Q: What does MACE-MPA-0 (machine-learned potential) give for aluminum-site indium in ordered Ga₀.₅Al₀.₅P₀.₅As₀.₅ (#160) (1/7 substitution)?
A: The substitution energy E_sub is 0.87 eV.

Q: What does DFT (PBEsol) give for germanium-site indium in TiGeO₄ (#65) (1/4 substitution)?
A: The substitution energy E_sub is 2.35 eV.

Q: What does SevenNet-0 (machine-learned potential) give for ruthenium-site cobalt in marcasite ruthenium diphosphide (1/8 substitution)?
A: The substitution energy E_sub is 0.13 eV.

Task: estimate the PET-OMat-S (machine-learned potential) result for palladium-site copper in PdBeF₆ (#148) (1/4 substitution).
Answer: substitution energy E_sub 1.13 eV

Task: estimate the r2SCAN+rVV10 result for titanium-site lead in a sheet of ordered TiCl₁.₅Br₁.₅ (1/8 substitution) (remark: doubtful: it includes the strain energy of another functional's geometry).
Answer: substitution energy E_sub 2.39 eV

Task: estimate the MACE-MPA-0 (machine-learned potential) result for iridium-site gold in AlCu₆Ir (#123) (1/4 substitution).
Answer: substitution energy E_sub -0.51 eV

Task: estimate the DFT (PBEsol) result for tellurium-site arsenic (next to 1 Cd and 3 Hg) in HgCd₂STe₂ (#156) (1/8 substitution).
Answer: substitution energy E_sub 0.82 eV

Task: estimate the PET-OMat-S+D3(BJ) (machine-learned potential) result for As substituting for S in ZrHfS2Se2 (P-3m1) (1 in 8).
Answer: substitution energy E_sub 2.61 eV

Q: What does DFT (r2SCAN) give for Mg substituting for Si (site 4 of 9) in GeSi9 (R3m) (1 in 36) (remark: doubtful)?
A: The substitution energy E_sub is 2.20 eV.

Task: estimate the DFT (LDA) result for aluminum-site silicon in aluminum antimonide (#156) (1/18 substitution) (remark: doubtful: it includes the strain energy of another functional's geometry).
Answer: substitution energy E_sub 1.44 eV

Task: estimate the DFT (PBE) result for indium-site aluminum (next to 3 P and 1 Sb) in ordered InP₀.₅As₀.₂₅Sb₀.₂₅ (#160) (1/16 substitution).
Answer: substitution energy E_sub -0.24 eV

Task: estimate the SCAN result for platinum-site zinc in PtPdSrAs₂ (#67) (1/6 substitution) (remark: doubtful: it includes the strain energy of another functional's geometry).
Answer: substitution energy E_sub 1.09 eV

Q: What does DFT (PBE) give for boron-site aluminum in AlB2-type hafnium diboride (+1.6% (0001) epitaxial strain, dopant fraction 1/16) (remark: doubtful: it includes the strain energy of another functional's geometry)?
A: The substitution energy E_sub is 3.72 eV.

Task: estimate the DFT (PBE) result for aluminum-site tin (next to 3 As and 1 Sb) in ordered AlAs₀.₅Sb₀.₅ (#160) (1/16 substitution) (remark: doubtful: it includes the strain energy of another functional's geometry).
Answer: substitution energy E_sub 1.17 eV

Task: estimate the PET-OMat-S+D3(BJ) (machine-learned potential) result for carbon-site phosphorus in Al₂CS (#160) (ε_biaxial = -3.6%, strain plane (0001) in the ordered-cell basis, doping level 1/7).
Answer: substitution energy E_sub -0.20 eV

Task: estimate the SevenNet-0 (machine-learned potential) result for carbon-site nitrogen in Fe₂Li₂CS (#99) (1/4 substitution) (remark: doubtful: it relaxed to a cell whose proportions differ from the given one's by over 8%).
Answer: substitution energy E_sub -0.94 eV

Q: What does BLYP+D3 give for nitrogen-site selenium (site 2 of 4) in ordered Ga₂.₅Al₀.₅N₂As (#156) (1/12 substitution) (remark: doubtful: it includes the strain energy of another functional's geometry)?
A: The substitution energy E_sub is 0.21 eV.

Task: estimate the PET-OMAD-S (machine-learned potential) result for Ge substituting for Sb in La5Sb3 (P63/mcm) (1 in 12).
Answer: substitution energy E_sub 0.70 eV

Q: What does PET-OMat-S (machine-learned potential) give for Sr substituting for Rb in CsRbSb2O6 (Fm-3m) (1 in 4)?
A: The substitution energy E_sub is -4.82 eV.

Task: estimate the DFT (LDA) result for iodine-site selenium in Hg₂AsI (#160) (1/7 substitution).
Answer: substitution energy E_sub 0.14 eV

Task: estimate the PET-OMat-S (machine-learned potential) result for copper-site lead in CuCaP (#194) (1/8 substitution).
Answer: substitution energy E_sub 2.53 eV

Q: What does DFT (PBEsol) give for nitrogen-site arsenic in copper nitride (#221) (1/8 substitution) (remark: doubtful)?
A: The substitution energy E_sub is 1.05 eV.

Q: What does DFT (PBE) give for lithium-site cadmium in ordered Na₀.₅Li₀.₅AgCl₂ (#25) (1/4 substitution) (remark: doubtful: it includes the strain energy of another functional's geometry)?
A: The substitution energy E_sub is 3.06 eV.

Q: What does DFT (PBE) give for Ni substituting for Ga in AlGa3P4 (P-43m) (1 in 12) (remark: doubtful: it includes the strain energy of another functional's geometry)?
A: The substitution energy E_sub is 1.74 eV.